Formula & Space group & Theory & Long-wavelength index of refraction & ion-clamped dielectric constant & Refractive index at a wavelength of 589 nm & Optical birefringence (λ → ∞) & Birefringence at 589 nm & Constringence \\
\hline
CsNa$_{2}$SbS$_{4}$ & I-42m, #121 & r2SCAN+rVV10 shifted to the HSE06 gap & 1.98 & 3.92 & 2.06 & 0.025 & 0.027 & 17 \\